compound, symmetry, method, remark, result
LaY2Cu, "P4mm, tetragonal", r²SCAN, -, reflectance at 450 nm 49 %; reflectance at 550 nm 53 %; reflectance at 633 nm 57 %; reflectance at 650 nm 58 %
Mo5Cr3, "Cmmm, orthorhombic", r²SCAN, "metallic, and in good metals electrons carry most of the heat", Pugh's ductility index (B/G) 1.92; longitudinal speed of sound 6.42 km/s; shear-wave speed c_s 3.56 km/s; v_m 3.96 km/s; characteristic Debye temperature Θ 487 K; lower limit of lattice thermal conductivity 1.3 W/(m·K)
HfNiP, "P6_3/mmc, hexagonal", r²SCAN, -, unscreened free-carrier plasma energy ħω_p 4.06 eV; lowest plasmon energy 20.25 eV; total solar absorptance of an opaque surface 52 %; luminous transmittance T_lum for a 10 nm thin film 32 %; hyperbolic window width 0.00 eV; mean imaginary part of the interband dielectric function from 800 to 2500 nm 20
MgZn2-type YbMg2, -, r²SCAN, -, interband imaginary permittivity ε″ at 0.5 eV 156; interband imaginary permittivity ε″ at 0.75 eV 75; interband imaginary permittivity ε″ at 1 eV 46; interband imaginary permittivity ε″ at 1.25 eV 27; interband imaginary permittivity ε″ at 1.5 eV 15; interband imaginary permittivity ε″ at 2 eV 5.7